First-principles data

We ran r²SCAN on HSE06 geometries on interstitial C paired with vanadium on the Si site in 4H-carborundum (4H polytype, charge 0, spin 1/2, on the quasi-cubic site of Si, about Cs symmetry, nucleus: V with 5 C at 1.87 to 2.04 Å, part of the defect and with the most spin) and found that its atomic spin population (Voronoi partitioning) is 0.607 electrons.

We ran DD-PBE0 on HSE06 geometries on Lu on the Hf site in monoclinic hafnium dioxide (charge 0, spin 1/2, about C1 symmetry, nucleus: Hf with 7 O at 2.04 to 2.22 Å, 2.21 Å from the atom with the most spin) (remark: a lower, rearranged state exists) and found that its atomic spin population (Voronoi partitioning) is -0.012 electrons.